Simulation summary

MgSe3Zn2 in Cc was studied in derived from HSE06, and from the study of doping limits (r2SCAN, against HSE06's band edges), where its energy difference between the n-type and p-type doping limits equals 3.05 eV. anhydrite III (anhydrous calcium sulfate) in P6222 was studied in derived from HSE06, and from the study of doping limits (r2SCAN, against HSE06's band edges), where its energy difference between the n-type and p-type doping limits equals 4.82 eV. Within derived from HSE06, and from the study of doping limits (r2SCAN+rVV10, against HSE06's band edges), Cu2S2SiTe2Zn in Fmm2 is found to have an energy difference between the n-type and p-type doping limits of 0.50 eV. Within derived from HSE06, and from the study of doping limits (r2SCAN, against HSE06's band edges), Al2GaP3 in Cc is found to have an energy difference between the n-type and p-type doping limits of 3.06 eV.